Simulation summary

With r²SCAN+SOC, we obtain for YPtAu2 [I4/mmm] an electronic DOS in a window of about ±0.2 eV centered on the Fermi energy of 0.364 states/eV per atom and a mean magnitude of the group velocity on the Fermi surface of 6.041 10⁵ m/s.